Calculated properties

ligand redistribution Pt(CH2CHCH2)2(g) + SiH2Cl2(g) → Pt(CH2CHCH2)Cl(g) + SiH2ClCH2CHCH2(g) by ωB97M-V//ωB97X-D3(BJ) (remark: not checked against measurements) => enthalpy of the singlet transition state for step 1 of 2 relative to the separated reactants at 298 K 76.9 kJ/mol
Ti(NH3)Cl* → TiCl* + NH3* on N/Ti-terminated TiN(100) by harmonic transition-state theory on RPBE//rev-vdW-DF2 => log10(k_1/s⁻¹), forward step, T = 200 °C 6.0, log10(k_1/s⁻¹), forward step, T = 300 °C 7.2, log10(k_1/s⁻¹), forward step, T = 400 °C 8.0, log10(k_rev/s⁻¹) at 300 °C, per site at unit coverages 10.7
C–H bond scission of adsorbed CH to C* and H* on Mo(111) by optB88-vdW//rev-vdW-DF2 (remark: not checked against measurements) => surface reaction energy ΔE, each adsorbate in its own cell 0.02 eV
wurtzite AlN with Zn on 8.33% of the cation sites and V on 4.17% of the cation sites, stress-free, one quasi-random Al42Zn4V2N48 cell, single domain by r²SCAN+rVV10 => clamped-ion piezoelectric constant e33 -0.55 C m⁻², e33 − e33^(0), with e33^(0) the clamped-ion term 1.96 C m⁻², C33 (clamped-ion) 458 GPa
clean W(110) surface, bis(ethylbenzene)molybdenum adsorbed on a full inhibitor layer of trimethoxy(propyl)silane (bound by Si(nPr)(OMe)3 → SiC5H13O2* + CH2O* + ½ H2; 2.0 per nm²), less one molecule per cell,, simulation cell cross-section 1.48 nm² by optB88-vdW//r²SCAN+rVV10 (remark: not checked against measurements; the reference layer relaxed to a lower form) => energy of molecular adsorption, with negative values meaning bound -1.08 eV
BMe3 adsorbed on bare Ge(100), with buckled dimers (p(2×2)), molecular adsorption, coverage 0.78 nm⁻² by r²SCAN+rVV10 => Bader charge on the adsorbate (net, positive for electron loss) -0.24 e, vacuum energy level shift on adsorption 0.30 eV
amorphous In-Ga-Zn oxide (In:Ga:Zn = 1:1:4), O atom (neighbours Ga at 1.89 Å (which has 4 O), Zn at 1.96 Å (4 O), Zn at 2.04 Å (4 O), Zn at 2.09 Å (5 O); 2.46 Å from the defect) at an O vacancy (charge +2; the missing O was bonded to 1 In and 3 Zn; nearest metals Zn at 2.0 Å, Zn at 2.3 Å, In at 2.4 Å, Zn at 2.6 Å and Zn at 3.3 Å) by r²SCAN ΔSCF (remark: not checked against measurements; a learned potential made the glass; without the cell's charged background, about 0.2 eV higher per unit of positive charge) => ΔBE(O 1s) relative to the O mean in the defect-free film 0.50 eV
amorphous InGaZnO_x (In/Ga/Zn molar ratio 3/1/2), O atom (bonded to 4 In; 3.14 Å from the defect) at an O vacancy holding two H (charge +2; as one H on metal and a hydroxyl; the missing O was bonded to 2 In, 1 Ga and 1 Zn; nearest metals In at 2.0 Å, In at 2.2 Å, Ga at 2.2 Å, Zn at 2.9 Å and Ga at 3.4 Å) by r²SCAN (remark: not checked against measurements; a learned potential made the glass; without the cell's charged background, about 0.2 eV higher per unit of positive charge; with the core hole its sign may differ) => O 1s binding energy shift in the initial-state approximation, relative to the O mean in the pristine film 0.18 eV, defect-induced initial-state shift in the O 1s binding energy of the same atom 0.08 eV